| crystal | system | functional | remark | log₁₀ of the net reaction rate per surface site (s⁻¹) at 150 °C, side reactions ignored | log₁₀ of the net reaction rate per surface site (s⁻¹) at 250 °C, side reactions ignored | log₁₀ of the net reaction rate per surface site (s⁻¹) at 350 °C, side reactions ignored |
|---|---|---|---|---|---|---|
| bare Mo(110) slab | reaction Mo(NtBu)2(NMe2)2 → Mo(NtBu)(NMe2)2* + NtBu* (Mo(NtBu)2(NMe2)2 = bis(tert-butylimido)bis(dimethylamido)molybdenum) at a full inhibitor layer of 3-hexyne (bound by hexyne → C6H9* + ½ H2; 3.3 per nm²), lateral cell area 1.54 nm², under 10 Pa of gas | transition-state theory on optB88-vdW//r2SCAN+rVV10 | not checked against measurements; from a constrained structure, not a true saddle; its electronic state is in doubt; the final products' energy is unknown; with estimated vibrations | -68.9 | -56.9 | -48.8 |
| amorphous Al2O3 with 7.2 OH per 100 Å² of surface | reaction O-H* + AlMe2(OiPr) → O-AlMe(OiPr)* + CH4 (AlMe2(OiPr) = isopropoxodimethylaluminium) at a full inhibitor layer of acetylacetone (enol) (bound by Hacac + OH* → C5H7O2* + H2O; 3.6 per nm²), lateral cell area 1.11 nm², under 10 Pa of gas | transition-state theory on HSE06-D3(BJ)//r2SCAN+rVV10 | not checked against measurements; one patch of a glass that a learned potential made; the slab has a lower form; with estimated vibrations | -7.3 | -5.8 | -5.5 |